Calculated properties

monoclinic MoSi2Ta2Zr (No. 8) by LDA (remark: doubtful: it includes the strain energy of another functional's geometry) => ΔH_f -0.55 eV atom⁻¹
tetragonal AlMnNi (No. 129) by rMS-RPBEl => ΔH_f -0.29 eV atom⁻¹
Na2SiSO6 (R3) by RPA@r²SCAN => ΔH_f -1.88 eV atom⁻¹
rhombohedral As5GaIn6N2 (No. 160) by r²SCAN => ΔH_f -0.15 eV atom⁻¹